DFT results

formula, system, functional, remark, result
aqueous cleavage of the Si-O bond of Si(OCH3)2(CH=CH2)-OCH3 by acid hydrolysis with H3O⁺, "1 M etchant, 3 more waters treated explicitly, associative channel", r2SCAN-D4/SMD//B3LYP-D4, "this method missed its lab check; probably too high, as the hydronium must stay beside the bond", "G(reactant complex) − G(separated reactants) at 25 °C 15.3 kJ/mol; first transition-state free energy with respect to infinitely separated reactants (silicon–oxygen bond formation and hydrogen transfer, 25 °C) 77.9 kJ/mol; ΔG(separated reactants → intermediate adduct) at 25 °C 66.4 kJ/mol; Gibbs free energy of TS2 (Si–O bond cleavage with H transfer) relative to the separated reactants at 25 °C 66.8 kJ/mol; Gibbs free energy of the product complex relative to the separated reactants at 25 °C 11.9 kJ/mol"
Al_Ru substitution at the Σ3 (112)[1-10] STGB in CsCl-type RuAl, boundary loaded with 1.15 solute atoms per nm², DFT (PBEsol), not checked against measurements, "segregation energy at the most favorable site relative to the corresponding bulk RuAl site, negative if segregating -0.69 eV"